At the DFT (r2SCAN) level, the (11-20) surface of LaMg2Ni9 (R-3m) shows a surface energy of 1.8 J/m2.
At the DFT (r2SCAN) level, 2H-WS2 (P63/mmc) shows a net magnetic moment of 0.0 μB/atom.